{"compound": "monoclinic Li₁₁O₄(PO₄)", "space_group": "P2", "method": "r2SCAN", "net spin moment [μB/atom]": 0.00}
{"compound": "orthorhombic Li₃SiO₃F", "space_group": "Cmc2₁", "method": "DD-r2SCANH", "calculated band gap [eV]": 10.07}